formula, symmetry, system, theory, vacuum work function [eV]
TaMoSe4, #8, "ultrathin sheet, 1 monolayer", PBE+D3(BJ), 5.37